DFT results

amorphous In-Ga-Zn oxide (In:Ga:Zn = 1:3:6), O atom (bonded to 1 Ga and 2 Zn; 3.08 Å from the defect) at an O vacancy (charge 0; the missing O was bonded to 1 Ga and 3 Zn; nearest metals Zn at 1.4 Å, Zn at 1.6 Å, Zn at 2.0 Å, Ga at 2.5 Å and Zn at 2.9 Å)
functional: LAK on r2SCAN geometries
remark: such values missed their lab check; a learned potential made the glass
quadrupole coupling C_Q of ¹⁷O: 5.26 MHz

amorphous In-Ga oxide (In:Ga = 1:1), O atom (bonded to 4 In; 2.67 Å from the defect) at an O vacancy (charge +2; the missing O was bonded to 2 In and 1 Ga; nearest metals In at 2.1 Å, Ga at 2.5 Å, In at 2.6 Å, In at 3.2 Å and In at 3.3 Å)
functional: r2SCAN
remark: such values missed their lab check; a learned potential made the glass; includes a lasting rearrangement of the glass
quadrupole coupling C_Q of ¹⁷O: 2.80 MHz
field-gradient asymmetry η: 0.46

a-InGaZnO4 (cooling rate 3 K/ps), O atom (bonded to 1 In, 1 Ga and 2 Zn at 1.94 to 2.15 Å), defect-free quenched configuration #3
functional: r2SCAN with semicore states
remark: such values missed their lab check; a learned potential made the glass
quadrupole coupling C_Q of ¹⁷O: 2.83 MHz

amorphous In-Ga-Zn oxide (In:Ga:Zn = 1:3:2), O atom (bonded to 2 Ga and 1 Zn at 1.84 to 2.01 Å), defect-free, quenched sample 1
functional: HSE06 on r2SCAN geometries
remark: such values missed their lab check; a learned potential made the glass
quadrupole coupling C_Q of ¹⁷O: 6.44 MHz

amorphous In-Ga-Zn-O (In:Ga:Zn = 4:2:3), O atom (bonded to 2 In and 2 Ga; 3.71 Å from the defect) at an O vacancy (charge 0; the missing O was bonded to 3 In and 1 Zn; nearest metals In at 1.9 Å, In at 2.2 Å, Zn at 2.3 Å, In at 2.3 Å and Zn at 3.2 Å)
functional: LAK on r2SCAN geometries
remark: such values missed their lab check; a learned potential made the glass; it may ionize in a larger cell
quadrupole coupling C_Q of ¹⁷O: 3.49 MHz

amorphous ternary oxide containing gallium and zinc in a mole ratio of 1 to 1, O atom (bonded to 2 Ga and 2 Zn at 1.87 to 2.26 Å), defect-free quenched configuration #2
functional: r2SCAN with semicore states
remark: such values missed their lab check; a learned potential made the glass
quadrupole coupling C_Q of ¹⁷O: -4.04 MHz

amorphous In-Ga-Zn-O (In:Ga:Zn = 3:1:1), O atom (bonded to 3 In and 1 Zn; 2.75 Å from the defect) at interstitial H (charge -1; as a hydroxyl; nearest metals Zn at 2.5 Å, Ga at 2.5 Å, Zn at 2.5 Å, In at 2.6 Å and In at 2.8 Å)
functional: HSE06 on r2SCAN geometries
remark: such values missed their lab check; a learned potential made the glass; it may ionize in a larger cell; metals trap two of the electrons, and in HSE06 such forms are almost never as stable as charge +1; includes a lasting rearrangement of the glass
quadrupole coupling C_Q of ¹⁷O: 3.29 MHz

amorphous In-Ga-Zn-O (In:Ga:Zn = 3:1:2), O atom (bonded to 3 In and 1 Zn; 3.40 Å from the defect) at interstitial H (charge +1; as a hydroxyl; nearest metals In at 2.6 Å, In at 2.7 Å, In at 2.8 Å, Ga at 2.8 Å and In at 2.9 Å)
functional: HSE06 on r2SCAN geometries
remark: such values missed their lab check; a learned potential made the glass
quadrupole coupling C_Q of ¹⁷O: 1.89 MHz

amorphous ternary oxide containing gallium and zinc in a mole ratio of 1 to 5, O atom (bonded to 4 Zn; 3.94 Å from the defect) at an O vacancy (charge 0; the missing O was bonded to 4 Zn; nearest metals Zn at 1.5 Å, Zn at 1.7 Å, Zn at 2.0 Å, Zn at 2.1 Å and Zn at 2.8 Å)
functional: r2SCAN
remark: such values missed their lab check; a learned potential made the glass
quadrupole coupling C_Q of ¹⁷O: -1.90 MHz
field-gradient asymmetry η: 0.25

amorphous In-Ga-Zn oxide (In:Ga:Zn = 2:2:1), O atom (of a hydroxyl; neighbours Ga at 1.86 Å (which has 4 O), In at 2.31 Å (6 O), Zn at 2.39 Å (5 O); H at 0.973 Å; 0.97 Å from the defect) at interstitial H (charge +1; as a hydroxyl; nearest metals Ga at 2.4 Å, In at 2.5 Å, Zn at 2.8 Å, Ga at 2.9 Å and In at 3.4 Å)
functional: r2SCAN
remark: such values missed their lab check; a learned potential made the glass
quadrupole coupling C_Q of ¹⁷O: -6.03 MHz
field-gradient asymmetry η: 0.83

amorphous ternary oxide containing indium and zinc in a mole ratio of 1 to 3, O atom (bonded to 3 In and 1 Zn; 3.41 Å from the defect) at an O vacancy holding one H (charge -1; as H on metal; the missing O was bonded to 2 In and 2 Zn; nearest metals Zn at 1.8 Å, In at 2.0 Å, In at 2.3 Å, Zn at 2.4 Å and Zn at 3.3 Å)
functional: r2SCAN
remark: such values missed their lab check; a learned potential made the glass; it may ionize in a larger cell; metals trap two of the electrons, and in HSE06 such forms are almost never as stable as charge +1; the sign means little, as η is near 1
quadrupole coupling C_Q of ¹⁷O: 1.45 MHz
field-gradient asymmetry η: 0.97

amorphous ternary oxide containing indium and zinc in a mole ratio of 1 to 1, O atom (bonded to 2 In and 1 Zn; 3.60 Å from the defect) at an O vacancy (charge 0; the missing O was bonded to 3 In; nearest metals In at 1.8 Å, In at 1.9 Å, In at 2.7 Å, Zn at 3.0 Å and Zn at 3.3 Å)
functional: HSE06 on r2SCAN geometries
remark: such values missed their lab check; a learned potential made the glass
quadrupole coupling C_Q of ¹⁷O: 4.60 MHz

amorphous In-Ga-Zn-O (In:Ga:Zn = 2:3:1), O atom (bonded to 1 In, 2 Ga and 1 Zn; 3.40 Å from the defect) at interstitial H (charge +1; as a hydroxyl; nearest metals Ga at 2.6 Å, In at 2.6 Å, Ga at 2.7 Å, In at 2.8 Å and In at 3.0 Å)
functional: HSE06 on r2SCAN geometries
remark: such values missed their lab check; a learned potential made the glass
quadrupole coupling C_Q of ¹⁷O: 3.36 MHz

amorphous ternary oxide containing gallium and zinc in a mole ratio of 5 to 1, O atom (bonded to 1 Ga and 3 Zn; 2.85 Å from the defect) at an O vacancy holding two H (charge 0; as two H on metals; the missing O was bonded to 2 Ga and 2 Zn; nearest metals Zn at 1.8 Å, Ga at 2.0 Å, Ga at 2.1 Å, Zn at 2.3 Å and Ga at 3.3 Å)
functional: r2SCAN
remark: such values missed their lab check; a learned potential made the glass; the sign means little, as η is near 1
quadrupole coupling C_Q of ¹⁷O: 3.54 MHz
field-gradient asymmetry η: 0.90

amorphous ternary oxide containing indium and gallium in a mole ratio of 1 to 5, O atom (bonded to 1 In and 2 Ga; 2.95 Å from the defect) (the lower in coupling of 2 such) at an O vacancy holding two H (charge 0; as two H on metals; the missing O was bonded to 3 Ga; nearest metals Ga at 2.0 Å, Ga at 2.0 Å, Ga at 2.5 Å, Ga at 3.2 Å and Ga at 3.6 Å)
functional: HSE06 on r2SCAN geometries
remark: such values missed their lab check; a learned potential made the glass; the sign means little, as η is near 1
quadrupole coupling C_Q of ¹⁷O: 4.42 MHz

amorphous ternary oxide containing gallium and zinc in a mole ratio of 1 to 2, O atom (bonded to 3 Zn; to 4 Zn without the defect; 2.41 Å from the defect) at an O vacancy holding one H (charge +1; as H on metal; the missing O was bonded to 2 Ga and 1 Zn; nearest metals Ga at 1.7 Å, Zn at 2.9 Å, Ga at 3.0 Å, Zn at 3.4 Å and Zn at 3.4 Å)
functional: r2SCAN
remark: such values missed their lab check; a learned potential made the glass
quadrupole coupling C_Q of ¹⁷O: 3.30 MHz
field-gradient asymmetry η: 0.62

amorphous In-Zn oxide (In:Zn = 1:2), O atom (bonded to 2 In and 2 Zn at 1.96 to 2.23 Å), defect-free, quenched sample 1
functional: r2SCAN
remark: such values missed their lab check; a learned potential made the glass
quadrupole coupling C_Q of ¹⁷O: -1.79 MHz
field-gradient asymmetry η: 0.39

amorphous In-Ga-Zn-O (In:Ga:Zn = 2:1:2), O atom (bonded to 2 In, 1 Ga and 1 Zn; 2.62 Å from the defect) at interstitial H (charge -1; as H on metal; nearest metals Zn at 1.6 Å, Ga at 1.8 Å, In at 3.0 Å, Zn at 3.5 Å and In at 3.5 Å)
functional: HSE06 on r2SCAN geometries
remark: such values missed their lab check; a learned potential made the glass; usually not the lowest form at this charge; includes a lasting rearrangement of the glass
quadrupole coupling C_Q of ¹⁷O: 2.45 MHz

amorphous ternary oxide containing indium and zinc in a mole ratio of 1 to 5, O atom (bonded to 1 In and 3 Zn; 3.25 Å from the defect) at an O vacancy (charge +2; the missing O was bonded to 3 In and 2 Zn; nearest metals In at 2.5 Å, In at 2.5 Å, Zn at 2.5 Å, In at 2.6 Å and Zn at 2.7 Å)
functional: HSE06 on r2SCAN geometries
remark: such values missed their lab check; a learned potential made the glass; the sign means little, as η is near 1
quadrupole coupling C_Q of ¹⁷O: 2.49 MHz

amorphous In-Ga-Zn-O (In:Ga:Zn = 2:1:1), O atom (bonded to 1 In and 2 Ga; 2.84 Å from the defect) at an O vacancy (charge 0; the missing O was bonded to 1 In, 1 Ga and 1 Zn; nearest metals Ga at 1.5 Å, In at 1.7 Å, Zn at 2.0 Å, Ga at 3.1 Å and Zn at 3.5 Å)
functional: HSE06 on r2SCAN geometries
remark: such values missed their lab check; a learned potential made the glass
quadrupole coupling C_Q of ¹⁷O: 5.76 MHz

amorphous ternary oxide containing indium and gallium in a mole ratio of 3 to 1, O atom (bonded to 4 In; 3.64 Å from the defect) at an O vacancy holding one H (charge -1; as H on metal; the missing O was bonded to 4 In; nearest metals Ga at 1.6 Å, In at 2.2 Å, In at 2.3 Å, In at 2.6 Å and In at 3.7 Å)
functional: r2SCAN
remark: such values missed their lab check; a learned potential made the glass; it may ionize in a larger cell; metals trap two of the electrons, and in HSE06 such forms are almost never as stable as charge +1
quadrupole coupling C_Q of ¹⁷O: 2.75 MHz
field-gradient asymmetry η: 0.83

amorphous In-Ga-Zn-O (In:Ga:Zn = 1:4:1), O atom (bonded to 1 In and 2 Ga; to 1 In and 3 Ga without the defect; 3.30 Å from the defect) at interstitial H (charge +1; as a hydroxyl; nearest metals Ga at 2.5 Å, Ga at 2.5 Å, Ga at 2.7 Å, Ga at 2.7 Å and Ga at 2.8 Å)
functional: r2SCAN
remark: such values missed their lab check; a learned potential made the glass
quadrupole coupling C_Q of ¹⁷O: 3.72 MHz
field-gradient asymmetry η: 0.70

amorphous In-Ga-Zn-O (In:Ga:Zn = 4:1:1), O atom (bonded to 4 In; 3.29 Å from the defect) at interstitial H (charge +1; as a hydroxyl; nearest metals Ga at 2.4 Å, In at 2.7 Å, In at 2.7 Å, Ga at 2.9 Å and Ga at 3.1 Å)
functional: HSE06 on r2SCAN geometries
remark: such values missed their lab check; a learned potential made the glass; the sign means little, as η is near 1
quadrupole coupling C_Q of ¹⁷O: 2.66 MHz

amorphous ternary oxide containing indium and zinc in a mole ratio of 5 to 1, O atom (bonded to 3 In and 1 Zn at 2.07 to 2.26 Å), defect-free quenched configuration #1
functional: r2SCAN with semicore states
remark: such values missed their lab check; a learned potential made the glass
quadrupole coupling C_Q of ¹⁷O: 2.86 MHz